First-principles data

When KCl(100) (Fm-3m) on CsF(100) (Fm-3m) is calculated with r²SCAN+rVV10, the work per unit area to separate the interface into two free surfaces is 0.354 J/m^2, the shortest nearest-neighbor distance across the interface is 2.85 angstrom and the dipole-induced potential shift at the interface is 1.80 eV.
We ran r²SCAN+rVV10 on Pnma SrZnO2(001) on P63/mmc InGaO3(10-10), fit 2 and found that its work per unit area to separate the interface into two free surfaces is 1.73 J/m^2, its shortest nearest-neighbor distance across the interface is 1.84 angstrom and its dipole-induced potential shift at the interface is -0.542 eV.
We ran r²SCAN+rVV10 on NbN(100) (Fm-3m) on AgInTe2(110) (I-42d) and found that its shortest nearest-neighbor distance across the interface is 2.88 angstrom and its dipole-induced potential shift at the interface is -1.67 eV.
We ran r²SCAN+rVV10 on Mo2N(101) (I41/amd) on YOF(0001) (R-3m) (remark: this method failed a lab check: work of separation) and found that its work per unit area to separate the interface into two free surfaces is 0.823 J/m^2.
We ran r²SCAN+rVV10 with HSE06 band edges on TaMoN(001) (P4/nmm) on ScNbO4(010) (P2/c) (remark: this method failed a lab check: a barrier's change between two metals on one substrate) and found that its φBn is 0.869 eV and its φBp is 4.27 eV.
We ran r²SCAN+rVV10 on I4/m Ti4O5(101) on P63/mmc Ru(10-11), fit 2 and found that its work per unit area to separate the interface into two free surfaces is 4.45 J/m^2, its shortest nearest-neighbor distance across the interface is 2.42 angstrom and its interfacial contact potential is -1.51 eV.
When P-6m2 WN(10-12) on Fddd Sc2Te3(001), fit 2 is calculated with r²SCAN+rVV10, the shortest nearest-neighbor distance across the interface is 2.69 angstrom and the dipole-induced potential shift at the interface is -0.197 eV.
When Mo0.25W0.75Se2 on Sb2Te3 is calculated with HSE06 with r²SCAN's spin-orbit shift, the calculated bandgap of Sb2Te3 is 0.718 eV and the calculated bandgap of Mo0.25W0.75Se2 is 1.74 eV.
When the Mg2Ge(110) (Fm-3m)/MgO(100) (Fm-3m) interface is calculated with r²SCAN+rVV10 with HSE06 band edges, the valence band offset ΔEv (positive if lower in MgO) is 3.49 eV and the conduction band offset ΔEc (positive if lower in MgO) is -2.78 eV.
When CoCu on amorphous ZrO2 is calculated with DFT-r2SCAN (remark: a learned potential made the glass; this method failed a lab check: effective work function on HfO₂), the effective work function (EWF) is 4.22 eV.
We ran r²SCAN+rVV10 on HfMo2(111) (Fd-3m) on NbAu2(10-10) (P6/mmm) and found that its work per unit area to separate the interface into two free surfaces is 5.46 J/m^2, its shortest nearest-neighbor distance across the interface is 2.33 angstrom and its interfacial contact potential is 0.571 eV.
We ran DFT-r2SCAN on the Ge2LaPt(001) surface [Immm] and found that its surface energy per unit area is 1.15 J/m^2.
When CsHgF3(110) (Pm-3m) on InSb(110) (F-43m) is calculated with r²SCAN+rVV10, the work per unit area to separate the interface into two free surfaces is 1.08 J/m^2, the shortest nearest-neighbor distance across the interface is 2.06 angstrom and the dipole-induced potential shift at the interface is 1.16 eV.
When Er3Si5 on Si(001), with segregated Se is calculated with DFT-r2SCAN, the energy per unit interface area is 0.656 J/m^2.
When BaMoO3(110) (Pm-3m) on Pb2O3(100) (P21/c) is calculated with r²SCAN+rVV10, the shortest nearest-neighbor distance across the interface is 2.52 angstrom and the dipole-induced potential shift at the interface is -0.590 eV.
We ran r²SCAN+rVV10 with HSE06 band edges on R-3m Sr3V2O8(0001) on P42/mnm SnO2(101) and found that its valence band offset ΔEv (positive if lower in SnO2) is -1.03 eV and its conduction band offset ΔEc (positive if lower in SnO2) is 1.35 eV.
When TmTl(100) (Pm-3m) on Sr2Si(001) (Pnma), lattice match 2 is calculated with r²SCAN+rVV10 with HSE06 band edges (remark: this method failed a lab check: a barrier's change between two metals on one substrate; 4f levels left out), the φBn is 0.276 eV and the φBp is 0.515 eV.
When a bilayer with PbI2 on top of In2Se3-up is calculated with HSE06 with r²SCAN's spin-orbit shift, the calculated bandgap of In2Se3-up is 1.50 eV and the calculated bandgap of PbI2 is 2.54 eV.
When P63/mmc TaS2(0001) on Pm-3m BaSnO3(110), fit 2 is calculated with r²SCAN+rVV10, the shortest nearest-neighbor distance across the interface is 1.60 angstrom and the dipole-induced potential shift at the interface is 1.52 eV.
We ran r²SCAN+rVV10 with HSE06 band edges on PtIn2(110) (Fm-3m) on ZnS(110) (F-43m) (remark: this method failed a lab check: a barrier's change between two metals on one substrate) and found that its φBn is 1.33 eV and its φBp is 2.07 eV.
When In0.125Ga0.875As/Al0.4375Ga0.5625As0.75P0.25 on AlAs0.9375P0.0625(001) is calculated with HSE06+SOC, the conduction band offset ΔEc (positive if lower in In0.125Ga0.875As) is 0.412 eV, the valence band offset ΔEv (positive if lower in Al0.4375Ga0.5625As0.75P0.25) is 0.390 eV, the calculated bandgap of In0.125Ga0.875As is 1.09 eV and the calculated bandgap of Al0.4375Ga0.5625As0.75P0.25 is 1.89 eV.
When CuSe2(010) (Pnnm) on Cu2ZnGeS4(001) (I-42m) is calculated with r²SCAN+rVV10 with HSE06 band edges (remark: this method failed a lab check: a barrier's change between two metals on one substrate), the φBn is 1.16 eV and the φBp is 0.500 eV.
We ran r²SCAN+rVV10 with HSE06 band edges on F-43m LuNiSb(110) on Fm-3m PbSe(110) and found that its valence band offset ΔEv (positive if lower in PbSe) is 0.957 eV and its conduction band offset ΔEc (positive if lower in PbSe) is 0.990 eV.
We ran r²SCAN+rVV10 on Ge2As2Te5(0001) (P-3m1) on MgS(100) (Fm-3m) and found that its work per unit area to separate the interface into two free surfaces is 0.373 J/m^2, its shortest nearest-neighbor distance across the interface is 3.19 angstrom and its dipole-induced potential shift at the interface is -0.0539 eV.